First-principles data

compound, space group, method, result
Ag2As2NaRb3, Pm, r2SCAN+rVV10, 4p-projected electron count per As site in the occupied bands 4.5; As 4p-band center vs. VBM (occupied states) -1.02 eV
HfCuZn2, F-43m, r2SCAN meta-GGA, 5d-projected electron count per Hf site in the occupied bands 4.0; Hf 5d-band center vs. E_F (occupied states) -2.81 eV; 3d-projected electron count per Cu site in the occupied bands 9.7; Cu 3d-band center vs. E_F (occupied states) -3.83 eV; 3d-projected electron count per Zn site in the occupied bands 9.9; Zn 3d-band center vs. E_F (occupied states) -7.91 eV
HITeTi, R3m, r2SCAN+rVV10, ΔE(VB1–VB2) 0.24 eV
Cl8CsKNi2, R-3, r2SCAN+U+rVV10, ΔH_f -1.15 eV atom⁻¹
LaMn2O12Sr3Ti2, R-3m, r2SCAN+U, E_hull 16 meV per atom; mass density 5.66 g cm⁻³
Na3LiAg4F8, C2/m, r2SCAN meta-GGA, V_zz(Li) -0.062 ×10²¹ V/m²; electric field gradient asymmetry η at the lithium nucleus 0.25; absolute value of the nuclear quadrupole coupling constant of lithium 0.060 MHz; highest ν_NQR(Li) 0.030 MHz
GaLa2Mg, Cmcm, r2SCAN meta-GGA, 4p-projected electron count per Ga site in the occupied bands 2.4; Ga 4p-band center vs. E_F (occupied states) -1.55 eV
Cr5Ge6V5, Cm, r2SCAN meta-GGA, volume magnetization μ_0M 0.031 T; spin polarization at E_F 5 %
Br2V, R-3m, r2SCAN+U+rVV10, 3d-projected electron count per V site in the occupied bands 3.7; V 3d-band center vs. VBM (occupied states) -0.92 eV; 4p-projected electron count per Br site in the occupied bands 5.4; Br 4p-band center vs. VBM (occupied states) -3.33 eV
O6P2Sb, Cmcm, r2SCAN meta-GGA, V_zz(Sb) -65.6 ×10²¹ V/m²; electric field gradient asymmetry η at the antimony nucleus 0.24; absolute value of the nuclear quadrupole coupling constant of antimony 862 MHz; highest ν_NQR(Sb) 256 MHz; V_zz(P) -7.05 ×10²¹ V/m²; electric field gradient asymmetry η at the phosphorus nucleus 0.26
RbInAl2Br8, R-3, HSE06 hybrid DFT, calculated minimum direct band gap 4.49 eV; calculated energy gap including spin-orbit interaction 4.37 eV
OSr2Te, P4/nmm, HSE06 hybrid DFT, calculated minimum direct band gap 2.80 eV; calculated energy gap including spin-orbit interaction 2.58 eV; calculated lowest direct bandgap including spin-orbit interaction 2.58 eV
OScTaZr2, P4/mmm, r2SCAN meta-GGA, absolute value of the nuclear quadrupole coupling constant of zirconium 11.6 MHz; highest ν_NQR(Zr) 3.43 MHz; V_zz(Ta) 4.72 ×10²¹ V/m²; electric field gradient asymmetry η at the tantalum nucleus 0.00; absolute value of the nuclear quadrupole coupling constant of tantalum 362 MHz; highest ν_NQR(Ta) 77.5 MHz
Cl6RuTl2, I4/mmm, r2SCAN+rVV10, average net Bader charge per Tl atom 0.80 e; average net Bader charge per Ru atom 1.41 e; average net Bader charge per Cl atom -0.50 e
Gd6O12Tc, R-3, r2SCAN meta-GGA, spin splitting between the valence band edges 0.92 eV; opposite-spin CBM relative to the overall CBM 0.40 eV
Rb5Hg19, I4/m, r2SCAN meta-GGA, total DOS at the Fermi energy calculated with SOC 0.33 per eV per atom
Na3O6Pu, P21/c, r2SCAN meta-GGA, density-of-states mass of conduction electrons 9.2 m_e; effective density of states in the conduction band at 300 K 6.9e+20 per cm³; energy separation to the next conduction band of the same spin 0.00 eV; hole effective mass 3.4 m_e; valence band DOS mass 4.4 m_e; effective density of states in the valence band at 300 K 2.3e+20 per cm³
BaGaRh, P213, r2SCAN meta-GGA, Ba 5d contribution to N(E_F) in states per eV per Ba atom 0.41; Rh 4d contribution to N(E_F) in states per eV per Rh atom 0.42; Ga 4s contribution to N(E_F) in states per eV per Ga atom 0.063; Ga 4p contribution to N(E_F) in states per eV per Ga atom 0.65
2H-TaTe2, P63/mmc, r2SCAN+rVV10, 5d-projected electron count per Ta site in the occupied bands 4.0; Ta 5d-band center vs. E_F (occupied states) -2.44 eV; 5s-projected electron count per Te site in the occupied bands 1.8; Te 5s-band center vs. E_F (occupied states) -11.26 eV; 5p-projected electron count per Te site in the occupied bands 4.2; Te 5p-band center vs. E_F (occupied states) -2.91 eV
Cs4H2S2Se, I4/mmm, r2SCAN+rVV10 shifted to the HSE06 gap, energy at which direct absorption first reaches 1 per micrometre 3.13 eV; calculated energy difference ΔE (absorption onset minus band gap) 0.24 eV; energy at which direct absorption first reaches 10 per micrometre 3.38 eV; optical absorption coefficient for vertical transitions at a wavelength of 589 nm 0.00 per μm; ideal PCE at 0.5 μm absorber thickness (direct transitions only) 2.9 %
Cd2P2Se6, C2/m, r2SCAN+rVV10, closest P–Se contact distance 2.19 Å; closest Cd–Se contact distance 2.83 Å
Ba3Bi3In, Cmce, r2SCAN+rVV10, average volume per atom 41.9 Å³ per atom
Ir3Rh3Sc2, Pmmm, r2SCAN meta-GGA, interband imaginary permittivity ε″ at 3 eV 15; interband imaginary permittivity ε″ at 5 eV 10
B2LuRh3, P6/mmm, r2SCAN meta-GGA, shear modulus of elasticity 115 GPa; Young's modulus E 295 GPa; negative ratio of transverse to axial strain 0.29; mass density 10.9 g cm⁻³; inverse volume compressibility 232 GPa; universal anisotropic index 0.20